DFT results

crystal  space group  method  surface energy [J/m2]
SrRuSi2 (061) surface  No. 63  r²SCAN  1.08